Simulation summary

Calculations on VIr2Zn [P4/mmm] (-1% biaxial strain in the (001) plane) with PBEsol+DMFT yield a largest lasting moment of a d shell in the paramagnet of 0.250 μB, a largest instantaneous moment of a d shell of 1.801 μB and a mass enhancement of the quasiparticles of 1.182.

With PBEsol, we obtain for Y3RhZn2 [P4/mmm] (remark: without LO-TO splitting) a top optical phonon of 187 cm⁻¹.

With r2SCAN, we obtain for BeTe [P4<sub>2</sub>/mnm] a computed band gap of 2.31 eV. Measurements on BeTe (F-43m) find a band gap of 2.8 eV (indirect).

Calculations on In<sub>2</sub>AlPSb<sub>2</sub> [Cm] (under 2 GPa) with r2SCAN0 yield a computed smallest direct gap of 2.025 eV.

Calculations on TlPbGaH<sub>6</sub> [P3m1] with MS2 yield an energy of formation of 0.32 eV per atom.

Calculations on β-Bi<sub>2</sub>Ti<sub>4</sub>O<sub>11</sub> with HSE06 yield a lattice constant a of 14.71 Å, a lattice constant b of 3.760 Å, a lattice constant c of 10.16 Å, a density of 6.325 g/cm³, a mean distance to the nearest neighbour of 1.933 Å and a β of the conventional cell of 132.8 °. When Bi2Ti4O11 (C2/c) is measured, the density is 6.1 g/cm³ (single crystal, pycnometric).

With optB88-vdW, we obtain for YInSc2Al2N6 [Cm] (remark: doubtful: it includes the strain energy of another functional's geometry) an energy of mixing from YScAlN3 and InScAlN3 in the C2/m structure of -1.836 meV/atom.

With r2SCAN, we obtain for Hg<sub>2</sub>GeSiBi<sub>4</sub> [I-4] a density of states within about 0.2 eV of the Fermi level of 0.133 states/eV per atom.

With LDA, we obtain for V2AlC MAX phase [P63/mmc] (-1.5% biaxial strain in the (11-20) plane) a density of states within about 0.2 eV of the Fermi level of 0.528 states/eV per atom, an energy relative to the unstrained cell of 7.204 meV/atom and a mean in-plane stress, positive in tension of -6.703 GPa.

Calculations on NiCu [Pmma] with r2SCAN+rVV10 yield a density of states within about 0.2 eV of the Fermi level of 1.050 states/eV per atom and a mean Fermi velocity of 2.474 10⁵ m/s.

With SCAN, we obtain for SrZrP<sub>2</sub>O<sub>8</sub> [P-3m1] a volume of 14.0 Å³ per atom.

With HSE06, we obtain for FeB [P-6m2] (+0.75% biaxial strain in the (11-20) plane) a computed band gap of 0.00 eV. In the lab, unstrained FeB (Pnma) shows a band gap of 0 eV (a metal, no gap).